Computed values

Ca2Ir3Pb (space group R-3m) by DFT-r2SCAN => volumetric mass density 12.07 g/cm³, average nearest-neighbor distance 2.894 Å, lattice parameter along the a axis 5.560 Å, unit-cell edge length c 13.32 Å, average nearest-neighbor distance at the 6-coordinate Pb site 2.739 Å
GeMoF6 (space group R-3) by DFT-PBEsol => volumetric mass density 3.689 g/cm³, average nearest-neighbor distance 1.990 Å, lattice parameter along the a axis 5.510 Å, unit-cell edge length c 14.51 Å, average nearest-neighbor distance at the 6-coordinate Mo site 1.958 Å